Computed values

Calculations on an O atom (neighbours Ga at 1.86 Å (which has 3 O), Zn at 1.95 Å (4 O), Zn at 2.09 Å (5 O), In at 2.27 Å (6 O); 3.51 Å from the defect) at an O vacancy holding one H (charge 0; as H on metal; the missing O was bonded to 1 In, 1 Ga and 1 Zn; nearest metals Ga at 2.0 Å, In at 2.0 Å, Zn at 2.1 Å, Zn at 2.8 Å and Ga at 3.0 Å) in amorphous InGaZnO4 generated with a cooling rate of 3 K/ps with r²SCAN (remark: a learned potential made the glass; it may ionize in a larger cell; this form is never the stable one in HSE06) yield a s-orbital spin population in the atom's PAW sphere of 0.005 electrons and a p contribution to the atom's net spin in its projector augmented-wave (PAW) sphere of 0.035 electrons.